the third intermediate in the aqueous cleavage of the Zr-O bond of Zr(OSiH3)2(OH)-OSiH3 (a cluster model of a silicate of Zr) by HF2⁻ (3 further explicit waters, etchant at 1 mol/L, a path on which the metal first binds the new group; at this point: with the bond whole and a new group other than water on the metal) was studied in ωB97M-V/SMD//B3LYP-D4, where its Wiberg bond index (WBI) for the Zr-O bond to the departing group equals 0.28, its IAO partial charge of the central Zr equals 1.74 e and its q_IAO(leaving O) equals -0.87 e.
A Zn atom (bonded to 3 O; to 4 O without the defect; 2.43 Å from the defect) at interstitial H (charge -1; as a hydroxyl; nearest metals Zn at 2.1 Å, Zn at 2.3 Å, Zn at 2.4 Å, In at 2.5 Å and In at 2.7 Å) in amorphous oxide with a metal composition of In:Ga:Zn = 2:1:3 was studied in HSE06 on r2SCAN geometries (remark: such values missed their lab check; a learned potential made the glass; the structure isn't a minimum in HSE06; metals trap two of the electrons, and in HSE06 such forms are almost never as stable as charge +1; includes a lasting rearrangement of the glass), where its zinc-67 quadrupolar coupling C_Q equals -14.5 MHz.
Within RPBE, P diffusing along the (10-11)[1-210] STGB of hcp Ru (remark: the same calculation in r2SCAN missed its lab check) is found to have a relative energy of substitutional P, referenced to the most stable P state there of 0.00 eV, an energy of substitutional P paired with an Ru-site vacancy, relative to the lowest-energy P state there of 1.56 eV and an energy of the P interstitial/interstitialcy relative to the lowest-energy P configuration there of 1.77 eV.
The magnesium-vacancy pair (Mg_Sc–V_O) in cubic scandium(III) oxide (Ia-3, cubic) (minimum-energy configuration at every charge state) was studied in DD-r2SCAN (remark: not checked against measurements), where its trace of the relaxation volume tensor for q = -1, E_F at the VBM equals -0.8 Å3, its relaxation volume at charge -1, Fermi level at the bottom of the conduction band equals -2.1 Å3, its (dE_f/dε_∥)_min over orientations, (001) biaxial strain, tension positive, q = -1, E_F = E_VBM equals 2 meV/%, its max. slope of formation energy vs. (001) biaxial tensile strain across orientational variants of the defect, q = -1, E_F = VBM equals 22 meV/%, its strain derivative of the defect formation energy for uniaxial stress along [110] (tensile strain positive), charge state -1, E_F at the VBM, minimum over defect orientations equals -4 meV/% and its formation energy change per unit tensile strain under [110] uniaxial stress, highest value over orientations, q = -1, E_F at the valence band maximum equals 16 meV/%.
An O atom (bonded to 2 Ga and 1 Zn at 1.83 to 2.01 Å) in non-crystalline Ga-Zn oxide of metal composition Ga:Zn = 1:1 (melt-quench model no. 8, without defects) was studied in HSE06 on r2SCAN geometries (remark: such values missed their lab check; a learned potential made the glass), where its C_Q (e²qQ/h) of ¹⁷O equals 5.26 MHz.
Within r2SCAN, Th diffusion along the Σ3 (111)[1-10] symmetric tilt grain boundary in fcc Ir (remark: this method missed its lab check) is found to have a solute segregation energy from the preferred site in bulk iridium (negative for binding) of -0.21 eV.
An O atom (neighbours Ga at 1.95 Å (which has 6 O), Ga at 1.96 Å (5 O), In at 2.14 Å (6 O), Ga at 2.27 Å (5 O)) in non-crystalline In-Ga oxide of metal composition In:Ga = 2:1 (pristine, quenched model 2, 1 eV broadening, energies calibrated against the measured ZnO peak) was studied in LAK with a full core hole on r2SCAN geometries (remark: not checked against measurements; a learned potential made the glass), where its O K-edge XANES peak height (absolute cross section, peak 1 of 2) equals 0.96 Mb and its peak absorption cross section at the oxygen K edge (2nd peak out of 2) equals 0.88 Mb.
An O atom (in CHO2; bonded to C, and to 3 Ti of the surface; one of 2 alike) of reacted HCOOH (split into CHO2 (on Ti) and H (on Ti)) on bare Ti(0001) (coverage 0.84 per nm²) was studied in RPBE ΔSCF on r2SCAN+rVV10 geometries (remark: its lab check passed, but had no case like this; other products may be lower), where its O 1s binding energy (referenced to the Fermi level, calibrated to one measured line) equals 532.14 eV.
Within r2SCAN, Ga vacancy point defect near the junction of GaN(0001) and Al0.5Ga0.5N lattice-coherent with it in the plane (in GaN, 4.2 Å from interface 2 (GaN (000-1), N face, against Al0.5Ga0.5N), 4 N neighbours) (remark: one site in one model; the defect moves or rebonds away from this site; a broken-symmetry spin state; the same calculation in HSE06 missed its lab check) is found to have a U_eff (q = +2) of -0.39 eV and a U_eff (q = +1) of 0.11 eV.
Within ωB97X-D3(BJ), the protonolysis reaction AlH2Cl(g) + H2(g) → AlH3(g) + HCl(g) is found to have an Al–H internuclear separation for the new bond in the first-listed product of 1.59 Å, an Al-H Mayer BO (bond formed, product 1) of 0.95, a Hirshfeld charge of Al in the first product of 0.49 e, a H-Cl distance (new bond, second product) of 1.28 Å and a Mayer bond order of the new H-Cl bond in the second product of 0.99.
the fifth transition state in the aqueous cleavage of the Si-N bond of Si(NH2)F2-NHSiH3 (a cluster model of silicon nitride) by HF with H3PO4 (3 further explicit waters, etchant at 1 mol/L, its parts already together, associative path; at this point: Si-O forms) was studied in ωB97M-V/SMD//B3LYP-D4, where its Wiberg bond index (WBI) for the Si-N bond to the departing group equals 0.54, its IAO partial charge of the central Si equals 2.00 e, its q_IAO(leaving N) equals -0.95 e and its Wiberg bond index of the forming Si–O bond equals 0.05.
the gas-phase dissociative ionization e⁻ + Ta(CH2SiMe3)Cl4 → TaCl4⁺ + CH2SiMe3 + 2 e⁻ was studied in ωB97M-V//ωB97X-D3(BJ) (remark: not checked against measurements), where its reaction threshold energy from thermochemistry at 0 K equals 9.81 eV.